r²SCAN+rVV10 run on (Zn, Zr)-codoped Al0.75Sc0.25N in the rocksalt structure (8.33% and 8.33% of cation sites, respectively), zero pressure, one Al28Sc12Zr4Zn4N48 SQS finished: effective CN of Zr = 5.9, average bond length lav of Zr = 2.168 Å, effective CN of N = 5.7, average bond length lav of N = 2.108 Å
r²SCAN+rVV10 run on layered hexagonal Al0.75Sc0.25N co-doped with 2.08 cat% Mg and 2.08 cat% Zr, held flat, zero pressure, one Al34Sc12ZrMgN48 SQS finished: effective CN of Zr = 4.9, average bond length lav of Zr = 2.093 Å, effective CN of N = 4.5, average bond length lav of N = 2.002 Å